According to DFT (PBEsol), Cd incorporated on the Ti sublattice in Ba₃Ti₂O₆ (barium titanium oxide) [#139] (1 out of 6) (remark: doubtful: it relaxed to a cell whose proportions differ from the given one's by over 8%) has a ΔE_sub of 3.17 eV. According to hybrid DFT (HSE06), the (0 1 0) facet of Ga₂S₃ (gallium sulfide) [#8] (5.5 Å slab) (remark: doubtful: it includes the strain energy of another functional's geometry) has a surface energy γ of 0.43 J/m2. According to DFT (r2SCAN), a neutral Cu-on-Mg antisite (next to 1 Cu, 12 Mg and 1 Y) in intermetallic Mg₁₁YCu [#12] (supercell of 52 atoms) has an average outward displacement of the defect's nearest neighbors of -0.087 angstrom. At the SevenNet-0 (machine-learned potential) level, MnFe3 [P63/mmc] (remark: without LO-TO splitting) shows a highest optical phonon frequency at Γ of 276 cm-1. At the HSE03 level, neutral N at an interstitial site in intermetallic HfPt₇ [#12] (supercell of 32 atoms) shows a DOS within ~0.4 eV of E_F of 0.685 states/eV per atom. According to rSCAN, a neutral K-on-Rb antisite in RbKCd₂As₂ (rubidium potassium cadmium arsenide) [#164] (24-atom supercell, elemental reference states) (remark: doubtful: it includes the strain energy of another functional's geometry) has a formation energy E_f of -0.02 eV. According to DFT (PBEsol), Hf substituting for Ti (next to 4 Co, 4 Mo and 6 Ti) in Ti4MoCo3 [P4/mmm] (1 in 16) has a DOS within ~0.4 eV of E_F of 1.006 states/eV per atom. According to DFT (PBEsol), the neutral La vacancy in orthorhombic LaMnO₃ (40-atom supercell, elemental reference states) has a formation energy E_f of 5.90 eV.